Calculated properties

Q: What does PBEsol give for Al substituting for Zn in La3ZnO6 (Cmc21) (1 in 4)?
A: The substitution energy is -5.6 eV.

Q: What does r2SCAN give for the (010) surface of Zr2CoSi2 (C2/m) (5.8 Å film)?
A: The mean distance to the nearest neighbour is 2.426 Å, the distance between the film's outermost nuclei is 4.061 Å and the shortest distance between two atoms is 2.143 Å.

Task: estimate the LDA result for the (100) surface of Sr₂Ca₂SbBiO (I4mm, No. 107) (7.1 Å film).
Answer: work function 2.8 eV

Q: What does LDA give for AlAsSiS (P3m1, No. 156) (remark: doubtful: it includes the strain energy of another functional's geometry)?
A: The energy of formation is -0.5 eV per atom.